Simulation summary

HSE06 hybrid DFT run on cubic YN2 (Fm-3m, no. 225) (remark: doubtful: the cell is unstable against strain in DFT) finished: C11 = -210.2 GPa, C12 = 305.8 GPa, C44 = 46.64 GPa
PET-OMat-S (machine-learned potential) run on monoclinic CoV3P4 (Pm, no. 6) finished: bulk modulus = 159 GPa
MACE-MPA-0 (machine-learned potential) run on rhombohedral Y6IrO12 (R-3, no. 148) finished: Hill shear modulus = 60.52 GPa, E_Hill = 158.9 GPa, C11 = 218.2 GPa, C12 = 113.8 GPa, C13 = 93.27 GPa, C33 = 235.8 GPa
r²SCAN+D3(BJ) run on rhombohedral magnesium selenide (R-3m, no. 166) finished: hole conductivity effective mass (directional harmonic mean) = 0.919 m_0
PET-OMat-S (machine-learned potential) run on Sn8Ge7Si (P3m1), +0.5% biaxial strain in the (11-20) plane finished: average volume per atom = 30.1 Å^3/atom
MACE-MPA-0 (machine-learned potential) run on cubic IrMn7 (Fm-3m, no. 225), uniaxially strained by -1% along [001] finished: ΔE vs. the undeformed cell = 0.432 meV atom⁻¹, σ_uniaxial (tensile > 0) = -1.139 GPa
PET-OMat-S (machine-learned potential) run on trigonal Y3TiSn2N2 (P3m1, no. 156) finished: formation energy per atom = -1.14 eV/atom
DFT-LDA run on rhombohedral AlSCl (R3m, no. 160), uniaxially strained by -0.8% along [11-20] finished: calculated minimum direct band gap = 3.589 eV